* orthorhombic YF3, Ar_i: HSE06 hybrid DFT (remark: the guest may have taken a host atom's site; this charge state isn't settled) distance from the Ar atom to its nearest neighbour, F (charge +1) 2.58 Å